Calculated properties

At the r2SCAN+rVV10 level, non-crystalline HZO (Hf:Zr = 64:36) (remark: a learned potential made the glass) shows a harmonic heat capacity (100 K) of 0.130 J/(g K), a harmonic heat capacity (150 K) of 0.197 J/(g K), a harmonic heat capacity (200 K) of 0.250 J/(g K), a harmonic heat capacity (250 K) of 0.289 J/(g K), a harmonic heat capacity (300 K) of 0.317 J/(g K) and a harmonic heat capacity (400 K) of 0.353 J/(g K).